First-principles data

* AlHfNbO6 in P42nm, (100) surface, 7.0 Å film: PBEsol electron affinity 5.04 eV
* Y2PtAg in P4/mmm, (110) surface, 5.0 Å film: r²SCAN+SOC (remark: doubtful) N(E) within ~0.2 eV of EF 0.842 states/eV per atom
* Mo3S2SeTe3 in Cm, #8: rVV10 compression modulus 47 GPa
* Sr4IrRuO8 in Cmmm, #65: r2SCAN E_f -2.28 eV/atom
* Pd2Zn3 in R-3m, #166, Hg_Zn (next to 6 Pd and 8 Zn), 1 in 21: r²SCAN+SOC substitution energy E_sub 0.89 eV
* Mg14MnGa in P-6m2, #187, Mn_Mg^0 (next to 2 Ga and 10 Mg), 48-atom cell, from the pure elements: rMS-RPBEl (remark: doubtful: it includes the strain energy of another functional's geometry) E_f 0.32 eV
* Sc8As3Se4 in C2/m, #12: HSE06 N(E) within ~0.4 eV of EF 0.368 states/eV per atom
* Ga3Al4BN8 in Cm, neutral Al vacancy (site 3 of 3), 32-atom cell, from the pure elements: PBEsol (remark: doubtful: the cell, or its vacuum, may be too small for this result) E_f 7.50 eV
* Ti3Ru in P4/mmm, #123, Hf_Ti (14-fold site), 1 in 24: r²SCAN+SOC N(E) within ~0.4 eV of EF 1.088 states/eV per atom
* PdAu4Al in Amm2, #38, (010)-oriented surface, 8.0 Å film: PBEsol mean NN distance 2.594 angstrom, slab thickness between the outermost nuclei 6.113 angstrom, min. internuclear distance 2.475 angstrom
* PtSi2 in Pnnm, #58: AM05 (remark: doubtful: the k-mesh, or the interpolation on it, may be too coarse) N(E) within ~0.4 eV of EF 0.329 states/eV per atom
* GeTe2 in I-42d, #122, (110)-oriented surface, 8.2 Å film: LDA surface energy σ 0.43 J/m2
* MnFe7 in Cmmm, #65, (100)-oriented surface, 5.6 Å film: HSE12s N(E) within ~0.2 eV of EF 0.242 states/eV per atom, spin polarization near the Fermi level -2.80 %, largest atomic spin magnetic moment 4.245 μ_B
* MgCd7O8 in P3m1, Cu substituting for Cd (site 1 of 3), 14.3% Cu: SCAN+rVV10 total magnetic moment per cell 1.025 μ_B, largest atomic spin magnetic moment 0.716 μ_B
* Rb2TcCl2I4 in C2/m, (110) surface, 12.2 Å film: r2SCAN N(E) within ~0.2 eV of EF 1.432 states/eV per atom
* ZrTaSi in I4/mmm, #139, (001)-oriented surface, 21.9 Å film: r²SCAN+SOC surface energy σ 1.87 J/m2
* TiNbO4 in Cm, #8, V_Nb^0 (site 2 of 3), 36-atom cell, from the pure elements: PBEsol E_f 2.44 eV
* Sc3AlSe4Te2 in C2, #5: HSE06 calculated band gap Eg 1.35 eV
* HfZrTiN3 in P2/m, #10: r2SCAN a 5.483 angstrom, lattice parameter b 3.159 angstrom, c lattice constant 7.670 angstrom
* KClF2 in R-3m, (11-20) surface, 13.0 Å film: PBEsol surface energy σ 0.16 J/m2
* NaSrBi in P-62m, #189, (10-10)-oriented surface, 14.4 Å film: sX-LDA ionization potential (IP) 3.18 eV
* AcScTeO6 in P312, #149, (11-20)-oriented surface, 10.7 Å film: PBEsol electron affinity 4.31 eV
* Ni3CuAl2 in P4/mmm, #123, (101)-oriented surface, 8.2 Å film: r²SCAN+rVV10 workfunction 4.27 eV
* HfTa3N6 in P21/m, #11, V_Ta^0 (site 3 of 3), 40-atom cell, from the pure elements: HSE06 (remark: doubtful: it includes the strain energy of another functional's geometry) E_f 7.12 eV